Simulation summary

Compound & Space group & Case & Method & Remark & Result \\
\hline
L12 Ni₃Si & - & Ru at the Si position, 1 out of 8 & hybrid DFT (HSE06) & - & near-Fermi-level density of states (DOS, window half-width ≈ 0.4 eV) 0.228 states/eV per atom; degree of spin polarisation around E_F 33.80 %; total spin moment per cell 12.01 μ_B; largest atomic spin magnetic moment 2.156 μ_B \\
(10-11) IrCo surface & P-3m1, no. 164 & 6.6 Å slab & DFT (PBEsol) & - & mean nearest-neighbor separation 2.409 angstrom; film thickness (nucleus to nucleus) 5.746 angstrom; minimum nearest-neighbour distance 2.274 angstrom \\
UCu₂As₂ & P-3m1, no. 164 & P at the As position, 1 out of 18 & DFT (PBEsol) & - & unit-cell edge length a 3.993 angstrom; cell parameter along the c axis 6.463 angstrom; mean dopant-site bond length (CN = 4) 2.323 angstrom; volumetric strain based on volume per atom -0.566 % \\
La₂GaAlSi₄ & Amm2, no. 38 & - & hybrid DFT (HSE06) & - & calculated band gap 0.00 eV \\
ScCu₅ & F-43m, no. 216 & neutral vacant Cu site (16-fold site), Cu-rich limit, 48-atom supercell & DFT (PBEsol) & doubtful: a label or description may not fit the structure that was computed & energy of formation 1.41 eV \\
(10-11) Ta₆V₇ surface & R-3m, no. 166 & 12.8 Å slab & r²SCAN+SOC & - & near-Fermi-level density of states (DOS, window half-width ≈ 0.2 eV) 1.049 states/eV per atom \\
CaGeSeO6 & P312 & - & hybrid DFT (HSE06) & - & average electron effective mass 0.54 m₀ \\
ScIn₂Ga₂N₅ & Cm, no. 8 & - & DFT (PBEsol) & - & calculated widest band gap in the vicinity of the Fermi level 1.101 eV; calculated gap between the highest occupied and lowest unoccupied levels 1.101 eV \\
(101) Ti₄CuBi₂ surface & I4/mcm, no. 140 & 6.5 Å slab & DFT-LDA & - & work function 4.03 eV \\
Pt₂Sn₃ & R-3c, no. 167 & - & MACE-MPA-0 (machine-learned potential) & - & ΔE_f -0.46 eV atom⁻¹ \\
KNaSmNbO₅ & P4/nmm, no. 129 & neutral Na-on-K antisite, cell size N_atoms = 36 & DFT (PBEsol) & - & calculated widest band gap in the vicinity of the Fermi level 1.664 eV; calculated gap between the highest occupied and lowest unoccupied levels 0.000 eV \\
(10-10) CaAs surface & P-62m, no. 189 & 11.3 Å slab & DFT (PBEsol) & - & surface energy γ 0.93 J/m² \\
YSc₂In₃N₆ & P4/mmm, no. 123 & neutral vacant In site (site 2 of 2), 48-atom cell, μ_i = μ_i(pure element) & DFT (r2SCAN) & - & energy of formation 4.77 eV \\
Ti₂Pt₉Ge & P4/mmm, no. 123 & neutral Ti-on-Pt antisite (site 2 of 4), cell size N_atoms = 24 & DFT-LDA & - & near-Fermi-level density of states (DOS, window half-width ≈ 0.4 eV) 0.649 states/eV per atom \\
(110) TiMnRuAl surface & F-43m, no. 216 & 4.2 Å slab & MS-B86bl & doubtful & net magnetic moment μ 0.67 μB/atom \\
(111) Y₆In₂N surface & Fm-3m, no. 225 & 16.6 Å slab & DFT (PBEsol) & - & surface energy γ 1.13 J/m² \\
(10-11) SrO surface & P6₃/mmc, no. 194 & 11.9 Å slab & rMS-RPBEl & - & valence band maximum below the vacuum level 4.19 eV \\
RuCuZn2 & Fm-3m & (110) surface, 6.2 Å film & DFT (r2SCAN) & - & surface energy γ 1.72 J/m² \\
(10-10) VNi₃ surface & P6₃/mmc, no. 194 & 8.5 Å slab & DFT (PBEsol) & - & work function 4.85 eV \\
TiNi2Cu & Pmmn & (100) surface, 8.3 Å film & AM05 & - & near-Fermi-level density of states (DOS, window half-width ≈ 0.2 eV) 0.654 states/eV per atom \\
SrCaZn₂As₃ & P-1, no. 2 & neutral Zn-on-Ca antisite, cell size N_atoms = 28 & HISS & - & calculated widest band gap in the vicinity of the Fermi level 1.095 eV; calculated gap between the highest occupied and lowest unoccupied levels 1.095 eV \\
Ca₂PdRh₃Ge₂P₂ & C2, no. 5 & - & BEEF-vdW & - & near-Fermi-level density of states (DOS, window half-width ≈ 0.4 eV) 0.569 states/eV per atom; alloy formation enthalpy from the I4mm parent compounds CaRh₂GeP and CaPd₂GeP 18.63 meV atom⁻¹ \\
ZrSeTe & C2/m & sheet, 2 layers & DFT-LDA & - & work function 5.29 eV \\
Al5NAs4 & Cm & - & PET-MAD-S 1.6 (machine-learned potential) & - & ΔE_f -0.63 eV atom⁻¹ \\